Simulation summary

Q: What does HSE06+rVV10 on r2SCAN+rVV10 geometries give for one Au atom on free-standing graphene with a six-atom hole (one ring) whose 6 rim atoms each carry one F (remark: the same calculation in r2SCAN+rVV10 missed its lab check)?
A: The energy at the top of the pass-through barrier, relative to the atom far from the sheet is 1.70 eV and the transition-state energy for passing through the sheet, relative to an adatom on the pristine sheet is 2.00 eV.

Q: What does DFT-r2SCAN give for the vacancy–H complex (V_N–H_i) in sinoite (Si2N2O) (charge -2, atom: Si with 1 H at 1.56 Å, 1 O at 1.78 Å, 2 N at 1.93 to 2.01 Å and 2 Si at 2.35 to 2.38 Å, 1.1 Å from the defect)?
A: The ground-state Bader charge of Si is 2.65 e and the change in Si Bader charge relative to the perfect crystal is -0.48 e.